DFT results

According to RPBE//rev-vdW-DF2, C2H4 adsorbed on the Al(CH3)-precovered (6.4 nm⁻²), Al/Ni-terminated NiAl(110) surface (cell cross-section 0.94 nm^2) (remark: the same calculation in rev-vdW-DF2 missed its lab check on clean surfaces; it binds differently on the clean surface) has a ΔE_ads relative to the clean surface (positive = weaker adsorption) of -0.04 eV.